With r²SCAN, we obtain for a (110)-oriented surface of cubic CuY (space group Pm3̄m) (7.3 Å film) a work function of 3.19 eV.

Calculations on a (112̄0)-oriented surface of trigonal InCuO₂ (space group P3m1) (6.9 Å film) with revPBE yield a work function of 4.50 eV.